Crystal  Symmetry  Case  Theory  Remark  Result
Ir(111) with no preadsorbed species  -  band of the antisymmetric Pt-C stretch of CH3 bonded to Pt (2 modes per cell) at the reacting site after the step Pt(MeCp)Me3 → C9H15Pt* + H* (Pt(MeCp)Me3 dissociates at a C-H bond of the ring's methyl), 1.0 nm² surface cell  rev-vdW-DF2  the product may have lower forms  average interatomic distance in the bonds that stretch 2.061 angstrom
InGaZnO4  P2/m  Ir on Ga's site, Ga and Zn ordered in rows, charge 0, spin 1, about Cs symmetry, nucleus: O with 1 Ga at 1.86 Å, 1 Zn at 1.99 Å and 1 Ir at 2.02 Å, 2.02 Å from the atom with the most spin, mean of 2 alike  DFT-HSE06  -  isotropic part of the ¹⁷O hyperfine tensor -22.5 MHz; anisotropic part b of the ¹⁷O hyperfine interaction (A∥ = a_iso + 2b) 4.75 MHz; ¹⁷O NQCC 6.02 MHz; η_Q 0.54; site spin magnetisation (Voronoi-cell integration) 0.125 electrons; N_s↑ − N_s↓ in the atom's PAW sphere 0.005 electrons
layered hexagonal (held flat) GaN with Gd on 33.3% of the cation sites  -  clamped to the wurtzite phase's (0001) plane at +1% biaxial strain, one quasi-random Ga32Gd16N48 cell  DFT-PBEsol  not checked against measurements  relative energy with respect to the wurtzite film 294.6 meV per formula unit
HfSiO4  I41/amd  La on Hf's site next to Ti on Hf's site, in its lowest form at each charge  DD-r2SCAN  the supercell may bias an open shell's anisotropy; not checked against measurements  slope of the defect formation energy versus biaxial strain in the (001) plane (tensile positive) for charge state 0 -195 meV/%; lowest slope of formation energy vs. tensile strain among defect orientations, uniaxial stress along [100], charge 0 -110 meV/%; strain derivative of the defect formation energy for uniaxial stress along [100] (tensile strain positive), charge state 0, maximum over defect orientations -75 meV/%
interstitial oxygen near the interfaces of SiO2 on the polar basal faces of 4H-SiC  -  0.7 Å into the amorphous SiO2 from interface 1, the Si face, (0001), of 4H-SiC against SiO2, bonded to 1 C + 1 Si at charge +2, bonded to 1 Si at charge -2  DFT-HSE06  one site in one model  net magnetic moment (spin only) in charge state 0 0.00 Bohr magnetons; O–C bond length, the shortest bond of the O atom, in charge state 0 1.455 angstrom; intrinsic atomic orbital (IAO) partial charge of O in charge state 0 -0.64 e
RuTi  Pm-3m  dissolved Au, rich limits set by the pure elements or spontaneous vacancies, ignoring other compounds  PBEsol on r2SCAN geometries  the same calculation in r2SCAN missed its lab check; this route is in doubt  Ru-rich equilibrium activation enthalpy of diffusion via V_Ru, with its most stable site as the zero of energy 7.28 eV; Ti-rich equilibrium activation enthalpy of diffusion via V_Ru, with its most stable site as the zero of energy 5.00 eV
[Hf(C4H3O6)(H2O)5]+ (solvent: water)  -  dodecahedral, singlet, ligand bound by 1 alcohol O and 2 carboxyl O, protonated at alcohol O; ligand, in any protonation state: L-tartrate  B3LYP-D4/C-PCM with no outer waters  -  bond length between hafnium and the ligand's alcohol O 2.021 angstrom; smallest bond length r(Hf–O) to a ligand carboxyl group 2.159 angstrom; d_max(Hf–O_carboxyl) 2.187 angstrom; shortest Hf–O(water) distance 2.268 angstrom; max. hafnium–water bond length r(Hf–O_w) 2.343 angstrom
ZnO  P63mc  wurtzite structure, in biaxial tension in (11-20), equal strains in the plane, free along its normal  RPBE  -  true stress averaged over the two in-plane directions at ε_biax = 0.8% 1.41 GPa; true stress averaged over the two in-plane directions at ε_biax = 2% 3.58 GPa; true stress averaged over the two in-plane directions at ε_biax = 4% 7.20 GPa; true stress averaged over the two in-plane directions at ε_biax = 6% 10.7 GPa; true stress averaged over the two in-plane directions at ε_biax = 8% 13.8 GPa; true stress averaged over the two in-plane directions at ε_biax = 10% 16.2 GPa
w-AlN  -  substitutional Ge on the Al site neighboring substitutional Ge on the Al site (GeAl–GeAl), charge +1, spin 1/2, about Cs symmetry, nucleus: Ge with 4 N at 1.82 to 1.89 Å, part of the defect, 3.22 Å from the atom with the most spin  DFT-HSE06  this charge is never the stable one  C_Q(⁷³Ge) -9.62 MHz; η_Q 0.81; site spin magnetisation (Voronoi-cell integration) 0.018 electrons; N_s↑ − N_s↓ in the atom's PAW sphere 0.001 electrons; integrated p spin density inside the atomic PAW sphere 0.005 electrons; d-orbital spin population in the atom's PAW sphere 0.004 electrons
F-terminated monoclinic HfO2(001) (7.6 bridging F/nm²)  -  Mo atom (bonded to 6 C) of intact adsorbed Mo(CO)6, areal coverage of 0.95 per square nanometer  HSE06 ΔSCF on r2SCAN+rVV10 geometries  not checked against measurements; one of several forms of this termination; the surface is metastable, as it has a lower form; less sure for a transition metal in a compound  Mo 3d5/2 XPS binding-energy shift relative to Mo bonded to 6 C in gas-phase molybdenum hexacarbonyl 0.15 eV
ordered Hf0.5Zr0.5O2  No. 7  substitutional Y on the Zr site neighboring substitutional F on the O site (YZr–FO), polar orthorhombic phase, Hf and Zr in alternate (001) planes, charge -1, spin 1/2, on the O site with 1 Hf and 2 Zr at a mean 2.11 Å, about C1 symmetry, nucleus: Hf with 7 O at 2.06 to 2.23 Å, 3.39 Å from the atom with the most spin  r2SCAN on HSE06 geometries  this charge is never the stable one  site spin magnetisation (Voronoi-cell integration) 0.023 electrons
polar orthorhombic (Pca21) Hf0.5Zr0.5O2 with Sr on 3.12% of the cation sites and compensating vacancies on 1.56% of the O sites  -  (001) film at -1% biaxial strain, one quasi-random Zr16Hf15SrO63 cell, uniform polarization reversal with the polar and spacer layers swapping roles  HSE06 on r2SCAN+rVV10 geometries  -  calculated energy band gap (at the transition state) 5.40 eV
polar orthorhombic (Pca21) ZrO2 with Nd on 6.25% of the cation sites and compensating vacancies on 1.56% of the O sites  -  (001) film at -2% biaxial strain, one quasi-random Zr30Nd2O63 cell, single domain, axis 1 the long one and 3 along the polarization as counted from fluorite  DFT-r2SCAN  not checked against measurements  piezoelectric modulus d33,f of a laterally clamped film along the surface normal -2.60 pm/V
SrO  No. 225  (100) cleavage, both surfaces Sr–O terminated, initial interplanar distance 2.58 Å at the cleavage plane  DFT-r2SCAN  on a k-mesh that may miss the band edges  calculated band gap at a rigid opening of 1.4 Å 3.25 eV; calculated band gap at a rigid opening of 1.9 Å 2.92 eV; calculated band gap at a rigid opening of 2.6 Å 2.68 eV; calculated band gap at a rigid opening of 3.6 Å 2.63 eV
zinc blende GaAs  No. 216  Ga vacancy neighboring substitutional Si on the Ga site (VGa–SiGa), charge -1, spin 1/2, about C1 symmetry, nucleus: As with 3 Ga at 2.45 Å, with the most spin  DD-PBE0 on HSE06 geometries  rough, as it's sensitive to the k-mesh  quadrupole coupling constant e²qQ/h of ⁷⁵As 54.4 MHz
monoclinic ZrO2  -  substitutional Ta on the Zr site neighboring substitutional Sr on the Zr site (TaZr–SrZr), charge -2, spin 1/2, about C1 symmetry, nucleus: O with 3 Zr at 2.07 to 2.36 Å and 1 Ta at 2.27 Å, 2.27 Å from the atom with the most spin  r2SCAN on HSE06 geometries  in a test radical the isotropic part was over 25% off the all-electron value  isotropic part of the ¹⁷O hyperfine tensor -3.16 MHz; anisotropic part b of the ¹⁷O hyperfine interaction (A∥ = a_iso + 2b) -3.15 MHz